Within r2SCAN+U, Ti7Li4O16 (space group #58) is found to have a bulk modulus of 95 GPa. Within r2SCAN meta-GGA, Hf6ON (space group #148) is found to have a bulk modulus of 159 GPa.